InGaZnO4 (P2/m), Ti on Ga's site, Ga and Zn ordered in rows, charge +1, atom: Zn with 5 O at 1.95 to 2.46 Å, 3.3 Å from the defect | HSE06 ΔSCF on r2SCAN geometries (remark: such values missed their lab check, which had only other elements) | ΔEB(Zn 2p) relative to the perfect crystal 0.47 eV
amorphous In-Ga-Zn oxide (In:Ga:Zn = 2:1:2), random atom, defect-free | HSE06 ΔSCF on r2SCAN geometries (remark: not checked against measurements; a learned potential made the glass) | Zn 2p core-level binding energy shift relative to the Zn average in the defect-free film (minimum over 8 sites) -0.22 eV | ΔBE(Zn 2p) relative to the Zn mean in the defect-free film (max of 8 sites) 0.40 eV | 1σ spread of the Zn 2p core-level binding-energy shift over 8 sites 0.21 eV | avg. ΔBE(Zn 2p) (5 sites bonded to 4 O, vs. mean Zn BE of the defect-free film) 0.02 eV | avg. ΔBE(Zn 2p) (3 sites bonded to 5 O, vs. mean Zn BE of the defect-free film) 0.03 eV
a-In-Zn-O (cation ratio In:Zn = 1:2), Zn atom (neighbours O at 1.85, 1.98 and 2.03 Å; H at 1.69 Å; nearest metal Zn at 2.83 Å; 1.69 Å from the defect) at an O vacancy holding two H (charge +2; as one H on metal and a hydroxyl; the missing O was bonded to 2 In and 2 Zn; nearest metals Zn at 2.0 Å, In at 2.1 Å, In at 2.6 Å, Zn at 3.0 Å and Zn at 3.0 Å) | LAK ΔSCF on r2SCAN geometries (remark: not checked against measurements; a learned potential made the glass; without the cell's charged background, about 0.2 eV higher per unit of positive charge) | EB(Zn 2p) − ⟨EB(Zn 2p, defect-free film)⟩ 0.32 eV
amorphous oxide with a metal composition of In:Ga:Zn = 2:1:1, Zn atom (neighbours O at 1.88, 1.89 and 1.90 Å; nearest metal Ga at 2.91 Å; 2.22 Å from the defect) at an O vacancy (charge +2; the missing O was bonded to 2 In and 2 Zn; nearest metals Zn at 2.2 Å, Zn at 2.4 Å, In at 2.5 Å, In at 2.7 Å and Ga at 2.9 Å) | LAK ΔSCF on r2SCAN geometries (remark: not checked against measurements; a learned potential made the glass; includes a lasting rearrangement of the glass; without the cell's charged background, about 0.2 eV higher per unit of positive charge) | EB(Zn 2p) − ⟨EB(Zn 2p, defect-free film)⟩ 0.45 eV
a-Al₂O₃ on a-InGa₃Zn₂O₈, Zn atom (bonded to 3 O at 1.92 to 2.00 Å; 6.2 Å into the amorphous InGa3Zn2O8 from the interface) in a stack | HSE06 ΔSCF (remark: atoms' shifts narrowly missed their lab check; one small model of the interface) | Zn 2p chemical shift from the average binding energy in the bulk-like region of the amorphous InGa₃Zn₂O₈ 0.75 eV
amorphous oxide with a metal composition of In:Ga:Zn = 1:3:6, Zn atom (neighbours O at 1.85, 1.89 and 1.95 Å; nearest metal Zn at 2.57 Å; 2.62 Å from the defect) at an O vacancy (charge +2; the missing O was bonded to 1 Ga and 3 Zn; nearest metals Zn at 2.1 Å, Ga at 2.3 Å, Zn at 2.5 Å, Zn at 2.6 Å and Zn at 3.1 Å) | LAK ΔSCF on r2SCAN geometries (remark: not checked against measurements; a learned potential made the glass; includes a lasting rearrangement of the glass; without the cell's charged background, about 0.2 eV higher per unit of positive charge) | EB(Zn 2p) − ⟨EB(Zn 2p, defect-free film)⟩ 0.54 eV
a-Ga-Zn-O (cation ratio Ga:Zn = 1:5), Zn atom (neighbours O at 1.96, 2.03 and 2.03 Å; H at 1.65 Å; nearest metal Zn at 2.77 Å; 1.65 Å from the defect) at interstitial H (charge -1; as H on metal; nearest metals Zn at 1.6 Å, Zn at 1.8 Å, Zn at 2.6 Å, Ga at 2.9 Å and Zn at 3.2 Å) | LAK ΔSCF on r2SCAN geometries (remark: not checked against measurements; a learned potential made the glass; usually not the lowest form at this charge; without the cell's charged background, about 0.2 eV higher per unit of positive charge) | EB(Zn 2p) − ⟨EB(Zn 2p, defect-free film)⟩ 0.23 eV
amorphous In-Ga-Zn oxide (In:Ga:Zn = 4:2:3), Zn atom (neighbours O at 1.93, 2.00, 2.02, 2.07 and 2.48 Å; nearest metal Zn at 2.98 Å), defect-free, quenched sample 5 | r2SCAN ΔSCF (remark: not checked against measurements; a learned potential made the glass) | EB(Zn 2p) − ⟨EB(Zn 2p, defect-free film)⟩ -0.07 eV
amorphous oxide with a metal composition of In:Ga:Zn = 1:1:2, nearest metal to an H on metal at interstitial H (charge -1) | LAK ΔSCF on r2SCAN geometries (remark: not checked against measurements; a learned potential made the glass; without the cell's charged background, about 0.2 eV higher per unit of positive charge; some sites include a lasting rearrangement of the glass; most sites probably have a lower form) | Zn 2p XPS binding energy shift from the zinc average of the defect-free film, mean of the 9 sites coordinated to 3 O and 1 H 0.13 eV | Zn 2p XPS binding energy shift from the zinc average of the defect-free film, mean of the 4 sites coordinated to 4 O and 1 H -0.10 eV
wurtzite ZnO, Liᵢ-S(O), charge +1, atom: Zn with 3 O at 1.90 to 2.03 Å, 1 S at 2.27 Å and 1 Li at 2.45 Å, 2.3 Å from the defect | HSE06 ΔSCF on r2SCAN geometries (remark: such values missed their lab check, which had only other elements) | ΔEB(Zn 2p) relative to the perfect crystal 0.85 eV
a-In-Zn-O (cation ratio In:Zn = 1:3), Zn atom (neighbours O at 1.94, 1.98 and 2.01 Å; H at 1.64 Å; nearest metal Zn at 2.90 Å; 1.64 Å from the defect) at an O vacancy holding one H (charge +1; as H on metal; the missing O was bonded to 2 In and 1 Zn; nearest metals Zn at 1.8 Å, In at 2.1 Å, Zn at 2.7 Å, In at 2.7 Å and Zn at 2.9 Å) | LAK ΔSCF on r2SCAN geometries (remark: not checked against measurements; a learned potential made the glass; includes a lasting rearrangement of the glass; without the cell's charged background, about 0.2 eV higher per unit of positive charge) | EB(Zn 2p) − ⟨EB(Zn 2p, defect-free film)⟩ 0.11 eV
a-HfO₂ on a-In₃GaZn₂O₈, Zn atom (bonded to 3 O at 1.91 to 2.01 Å and 1 N at 2.07 Å; bonded to the added N; 1.4 Å into the amorphous In3GaZn2O8 from the interface) at N on O's site with added H (charge 0; 2.4 Å into the amorphous In3GaZn2O8 from the interface) in a stack | r2SCAN ΔSCF on HSE06 geometries (remark: atoms' shifts narrowly missed their lab check; one small model of the interface; a lower structure may be missing) | Zn 2p core-level shift relative to the same atom in the defect-free structure 0.16 eV